Calculated properties

CuSnBi (space group I4mm) | r2SCAN+rVV10 (remark: doubtful) | Fermi-surface average of vF 8.838 10⁵ m/s
FeCuSi (space group No. 194) | GGA-PBEsol (remark: not the ground state) | net magnetization 0.40 Bohr magnetons per atom
Ta3W3Mo2 (space group No. 35) | GGA-PBEsol | D(E) averaged from about 0.2 eV below to about 0.2 eV above EF 0.583 states/eV per atom
Mg3Zr2TaZn3Sn3 (space group No. 2), P-1 order with 44% unlike pairs | HSE | theoretical band gap Eg 0.00 eV